First-principles data

- O2CH⁻ formation from HfCl3(O2CH) by gas-phase DEA with loss of neutral HfCl3: B2GP-PLYP-D3(BJ)//ωB97X-D3(BJ) (remark: not checked against measurements) thermochemical threshold energy at 0 K 2.22 eV
- dissociative electron attachment to gas-phase ReCl3 yielding Cl⁻ and ReCl2: PBE0-D3(BJ)//ωB97X-D3(BJ) (remark: not checked against measurements) thermochemical threshold energy at 0 K -0.19 eV
- the gas-phase dissociative ionization e⁻ + Rh(iPr-amd)(CO) → Rh(CO) + iPr-amd⁺ (rearranged) + 2 e⁻, iPr-amd: N,N'-diisopropylacetamidinato: r²SCAN-D4//ωB97X-D3(BJ) (remark: not checked against measurements) thermochemical threshold energy at 0 K 9.06 eV
- gas-phase dissociative ionization e⁻ + InMe3(NH3) → InMe3 + NH3⁺ + 2 e⁻: CCSD(T)//ωB97X-D3(BJ) (remark: not checked against measurements) thermochemical threshold energy at 0 K 10.78 eV
- gas-phase ion-pair dissociation e⁻ + TaFCl4 → TaFCl3⁺ + Cl⁻ + e⁻: PBE0-D3(BJ)//ωB97X-D3(BJ) (remark: not checked against measurements) thermochemical threshold energy at 0 K 7.53 eV
- the gas-phase dissociative electron attachment e⁻ + aniline → Ph⁻ + NH2: B2GP-PLYP-D3(BJ)//ωB97X-D3(BJ) (remark: not checked against measurements) thermochemical threshold energy at 0 K 3.35 eV
- gas-phase ion-pair dissociation e⁻ + MnH2 → MnH⁺ + H⁻ + e⁻: ωB97M-V//ωB97X-D3(BJ) (remark: not checked against measurements) thermochemical threshold energy at 0 K 9.28 eV
- gas-phase dissociative electron attachment e⁻ + Ge(vinyl) → Ge + C2H3⁻: r²SCAN-D4//ωB97X-D3(BJ) (remark: not checked against measurements; an atom's spin-orbit lowering may be too small) thermochemical threshold energy at 0 K 2.47 eV
- gas-phase ion-pair formation e⁻ + SiH2(NHMe2) → SiH(NHMe2)⁺ + H⁻ + e⁻: ωB97M-V//ωB97X-D3(BJ) (remark: not checked against measurements) thermochemical threshold energy at 0 K 8.52 eV
- gas-phase EI fragmentation pathway FeI(CO)4 + e⁻ → Fe(CO)4 + I⁺ + 2e⁻: PBE0-D3(BJ)//ωB97X-D3(BJ) (remark: not checked against measurements; includes a large, rough spin-orbit shift; a ground state's spin is unsure) thermochemical threshold energy at 0 K 12.57 eV
- the gas-phase dissociative ionization e⁻ + ZrCl3(SMe) → ZrCl3 + SMe⁺ + 2 e⁻: r²SCAN-D4//ωB97X-D3(BJ) (remark: not checked against measurements) thermochemical threshold energy at 0 K 12.62 eV
- electron-impact ion-pair formation from gas-phase RhBr(CO)2 producing RhBr(CO)⁻ and CO⁺: ωB97M-V//ωB97X-D3(BJ) (remark: not checked against measurements) thermochemical threshold energy at 0 K 13.06 eV